When Cs2ZrAs2O6 in P-3m1, #164 is calculated with DFT (r2SCAN), the m_e* in the ab plane is 1.1 m0 and the effective mass of electrons along the crystallographic c axis is 2.9 m0.
When TlOsBr6 in C2/c, #15 is calculated with r²SCAN+rVV10, the m_e* is 3.20 m0.
When Ba2Ga2Ge in C2/m, #12 is calculated with DFT (r2SCAN), the imaginary part of the dielectric constant due to interband transitions at 3 eV is 10 and the imaginary part of the dielectric constant due to interband transitions at 5 eV is 6.0.
We ran r²SCAN+rVV10 on C24H38Cu4I6N4O4 in P-1 and found that its average QTAIM atomic volume of N is 10.9 Å3, its average QTAIM atomic volume of H is 6.0 Å3, its average QTAIM atomic volume of Cu is 15.3 Å3, its average QTAIM atomic volume of C is 9.0 Å3, its average QTAIM atomic volume of O is 14.4 Å3 and its average QTAIM atomic volume of I is 47.6 Å3.